Calculated properties

* TiTaMnRu (space group F-43m): r2SCAN average Bader volume of Ti 9.2 Å^3, average Bader volume of Ta 14.3 Å^3, average Bader volume of Mn 14.1 Å^3, average Bader volume of Ru 19.8 Å^3
* La₂AuGe₃ (space group No. 44): r2SCAN average Bader volume of La 23.2 Å^3, average Bader volume of Au 27.3 Å^3, average Bader volume of Ge 23.3 Å^3
* LaRhIrAs₂ (space group No. 129): r2SCAN average Bader volume of La 20.5 Å^3, average Bader volume of Rh 18.7 Å^3, average Bader volume of Ir 20.5 Å^3, average Bader volume of As 17.1 Å^3
* Cu₄CoGe₂S₇ (space group No. 5): r2SCAN average Bader volume of Cu 13.5 Å^3, average Bader volume of Co 12.8 Å^3, average Bader volume of Ge 13.5 Å^3, average Bader volume of S 22.9 Å^3
* Y₆Pd₁₃Al₄ (space group No. 229): r2SCAN average Bader volume of Y 15.2 Å^3, average Bader volume of Pd 22.7 Å^3, average Bader volume of Al 10.0 Å^3
* Ra3MnPaS6 (space group R-3c): r2SCAN+rVV10 average Bader volume of Ra 30.1 Å^3, average Bader volume of Mn 11.5 Å^3, average Bader volume of Pa 22.1 Å^3, average Bader volume of S 30.0 Å^3
* La₄PSeS₂ (space group No. 10): r2SCAN+rVV10 average Bader volume of La 22.7 Å^3, average Bader volume of P 31.7 Å^3, average Bader volume of Se 32.1 Å^3, average Bader volume of S 28.8 Å^3
* K3Ce2AcSe6 (space group C2/m): r2SCAN+rVV10 average Bader volume of K 21.9 Å^3, average Bader volume of Ce 21.7 Å^3, average Bader volume of Ac 25.8 Å^3, average Bader volume of Se 41.6 Å^3